At the MACE-MPA-0 (machine-learned potential) level, ZnCdNiFe (space group Pmm2, #25) (under biaxial strain of +2.4% in the (001) plane) shows a cell volume per atom of 14.8 A^3/atom.